First-principles data

With DFT-r2SCAN, we obtain for ordered Sr0.75Ca0.25Ag2 in C2 a volume of 24.9 Å³ per atom.
Calculations on the (11-20) facet of cesium mercury phosphide Cs4HgP2 in R-3m (6.1 Å film) with DFT-PBEsol yield an electron affinity of 1.13 eV.
With DFT-HSE06, we obtain for the lanthanum uranium tungsten boride LaUW2B8 in Amm2 (remark: doubtful: it includes the strain energy of another functional's geometry) a formation energy of -0.54 eV per atom.
Calculations on a (11-20) film of TiAuAl (about 9 Å thick, with In for the outermost Al) with MVS yield a work function of 4.47 eV.